## β-Ga2O3 (C2/m, No. 12), Sr incorporated on the Ga sublattice, Ga sublattice position coordinated by 6 O atoms, mean separation 2.00 Å, total spin magnetization 2 μB (charge state +1), 1 μB (charge state 0), metastable state of the 0 defect
r2SCAN results
remark: the same atoms are lower as another defect; one charge would lose its carrier to a band; the host also self-traps holes; such energies were too low in their lab check
vertical valence-band-to-defect transition energy, initial charge +1: 0.73 eV

## monoclinic HfO2 (P21/c), F on O's site next to In on Hf's site, on the O site with 3 Hf neighbours at a mean 2.08 Å, net spin 1 μB at charge +1 and 0 μB at charge 0
DD-r²SCAN results
remark: the host also self-traps holes; such values missed their lab check
vertical valence-band-to-defect transition energy, initial charge +1: 2.18 eV

## ordered Hf0.5Zr0.5O2 (Pc, No. 7), defect pair of Ta incorporated on the Hf sublattice and the H interstitial, total magnetization (μB): 1 for q = -1, 0 for q = -2, metastable minimum for q = -2
r2SCAN results
remark: such energies were too low in their lab check
vertical electron photoionization energy of the defect in charge state -2: 1.34 eV